| Crystal | Symmetry | Theory | Formation energy [eV/atom] |
|---|---|---|---|
| NbBiBa2O6 | P4/mmm | PBEsol | -2.46 |